interstitial O near the a-ZrO2/a-Al2O3 interface, d = 2.6 Å from interface 2 into a-Al2O3, first shell: 2 Al / 1 O (charge +2), 3 Al (charge -2) by HISS (remark: one site in one model; a metastable level in HSE06; the defect moves or rebonds away from this site; its depth differs with its charge; the same calculation in HSE06 missed its lab check) -> (0/-1) charge transition level above the VBM of amorphous ZrO2 2.71 eV